Computed values

AlNb3C in #221
functional: OFR2
volume per atom: 15.6 Å^3/atom

Ba2SnF6 in Immm
functional: DFT-PBEsol
K_0: 67 GPa

Ti3N2 in #167
functional: PET-OMat-S (machine-learned potential)
volume per atom: 11.3 Å^3/atom

AuAgBa2Sb2 in #7, -0.5% uniaxial strain parallel to [100]
functional: DFT-PBEsol
minimum optical phonon frequency ω_min at the Γ point (imaginary modes negative): 44.48 1/cm